First-principles data

| Crystal | Symmetry | System | Functional | Remark | A(⁹¹Zr) principal value (smallest in magnitude) [MHz] | A(⁹¹Zr) principal value (middle in magnitude) [MHz] | ⁹¹Zr hyperfine interaction tensor eigenvalue of greatest magnitude [MHz] |
|---|---|---|---|---|---|---|---|
| corundum (aluminum oxide) | - | zirconium–chlorine complex (Zr(Al)–Cl(O)), charge 0, spin 1, about C1 symmetry, nucleus: Zr with 5 O at 2.11 to 2.31 Å and 1 Cl at 2.35 Å, part of the defect and with the most spin | hybrid DFT (HSE06) | hardly checked against measurements for such a metal; the ground state is unsure; much of the isotropic part may be the PAW potential's error; the isotropic part is numerically unsure by about 3 MHz; the orbital term is left out, and may be large; the isotropic part lacks core polarization | 79.0 | 110 | 111 |
| ZrSiO4 | I41/amd | N on O's site, charge +3, spin 1, about C1 symmetry, nucleus: Zr with 8 O at 2.02 to 2.71 Å, 3.68 Å from the atom with the most spin | hybrid DFT (HSE06) | this charge is never the stable one; a lower, rearranged state exists; the isotropic part is numerically unsure by about 3 MHz; the isotropic part lacks core polarization | -0.39 | -0.55 | -2.20 |
| HfZrO₄ (HZO) | #7 | tantalum–scandium complex (Ta(Hf)–Sc(Hf)), polar orthorhombic phase, Hf and Zr in alternate (001) planes, charge -1, spin 1/2, about C1 symmetry, nucleus: Zr with 7 O at 2.04 to 2.26 Å, 3.44 Å from the atom with the most spin | hybrid DFT (HSE06) | hardly checked against measurements for such a metal; the isotropic part is numerically unsure by about 3 MHz; the isotropic part lacks core polarization | -8.10 | -8.68 | -9.78 |
| baddeleyite (zirconium dioxide) | - | nitrogen–hafnium complex (N(O)–Hf(Zr)), charge 0, spin 1/2, on the O site with 3 Zr at a mean 2.09 Å, about C1 symmetry, nucleus: Zr with 6 O at 2.04 to 2.27 Å and 1 N at 2.20 Å, 2.2 Å from the atom with the most spin | hybrid DFT (HSE06) | this charge is never the stable one; the isotropic part is numerically unsure by about 3 MHz; the isotropic part lacks core polarization | 8.87 | 9.96 | 11.1 |